DFT (r2SCAN) run on cubic Y2O3 in Ia-3, Al on Y's site next to N on O's site, charge +3, on the Y site with 6 O at 2.25 to 2.33 Å, atom: Y with 5 O at 2.15 to 2.31 Å and 1 N at 2.65 Å, 2.4 Å from the defect finished: Y Bader charge q (ground state) = 2.17 e, defect-induced change in the Bader charge on yttrium = -0.03 e